Calculated properties

CaNd3Sc4Te8 in R3m by r2SCAN -> bulk modulus 60 GPa
BS in C2/m by HSE06 -> theoretical band gap 3.36 eV [measured: BS (rhombohedral (r-BS), R-3m): optical gap = 3.1 eV (powder, absorption onset at 400 nm, p-type, UV-vis absorption)]
Cs₂HgTiO₄ in #11 by r2SCAN+U -> energy of formation -2.03 eV per atom
CaBi₃Ge₃Sb₅O₂₄ in #143, temperature: 300 by HSE06 -> lattice thermal conductivity in its best direction at 300 K by the Boltzmann equation in HSE06 5.22 W/(m K), mean lattice thermal conductivity with one isotope of each element at 300 K by the Boltzmann equation in HSE06 4.24 W/(m K), share of the heat-carrying phonons' scattering that is by four-phonon collisions at 300 K by the Boltzmann equation in HSE06 6.7 %, free path beyond which half of the heat is carried at 300 K by the Boltzmann equation in HSE06 24.5 nm, lattice thermal conductivity along a at 300 K by the Boltzmann equation in HSE06 5.22 W/(m K), lattice thermal conductivity along b at 300 K by the Boltzmann equation in HSE06 5.22 W/(m K)
Ta2HgC in P63/mmc by r2SCAN -> net moment 0.00 μB per atom
SrLaC₄ in #13 by r2SCAN, from the optical spectrum -> plasma energy of the free electrons 3.28 eV
Zr₄WGe₃(0001) surface in #162 by r2SCAN -> surface energy 1.85 J/m²
tetragonal MgF₂ by BSE on r2SCAN -> linear dichroism of the F K edge 0.62 Mb, depth of the F K edge's first peak under the conduction band by the Bethe-Salpeter equation 0.6 eV
AlSi₄C₄N(170) surface in #36 by r2SCAN -> surface energy 2.67 J/m²
PtSnO₄ in #10 by HSE06 -> theoretical least direct gap 2.59 eV
KB₆ in #221 by r2SCAN, from the optical spectrum -> plasma energy of the free electrons 4.57 eV
BaZnSnS₄ in #40 by r2SCAN+rVV10 -> hydrostatic piezoelectric coefficient 0.9 pC/N, least principal strain coefficient in a field along the polar axis -1.8 pC/N, largest piezoelectric shear coefficient 5.1 pC/N, largest coupling of a shear thickness vibration 0.8 %